Simulation summary

Crystal  Space group  Theory  Result
Cl6CsFe2Tl  C2/c  r²SCAN+U+rVV10  Cs 5p orbital occupancy per atom 6.0; centre of gravity of the occupied Cs 5p states with respect to the top of the valence band -7.40 eV; Tl 6s orbital occupancy per atom 1.9; centre of gravity of the occupied Tl 6s states with respect to the top of the valence band -3.42 eV; Tl 6p orbital occupancy per atom 0.8; Fe 3d orbital occupancy per atom 6.2
N8Na4RuU3  R-3m  r²SCAN  N 2p orbital occupancy per atom 3.8; centre of gravity of the occupied N 2p states with respect to the top of the valence band -3.30 eV
AgCaSe4U  Imma  r²SCAN+rVV10  Ag 4d orbital occupancy per atom 9.9; centre of gravity of the occupied Ag 4d states with respect to the top of the valence band -2.73 eV; U 6d orbital occupancy per atom 2.6; U 5f orbital occupancy per atom 2.8; centre of gravity of the occupied U 5f states with respect to the top of the valence band -0.55 eV; Se 4p orbital occupancy per atom 4.6
BaCoCuLaO5  P4mm  r²SCAN+U  Ba 5p orbital occupancy per atom 5.9; centre of gravity of the occupied Ba 5p states with respect to the top of the valence band -11.15 eV; La 5d orbital occupancy per atom 1.2; centre of gravity of the occupied La 5d states with respect to the top of the valence band -2.80 eV; La 4f orbital occupancy per atom 0.2; centre of gravity of the occupied La 4f states with respect to the top of the valence band -1.57 eV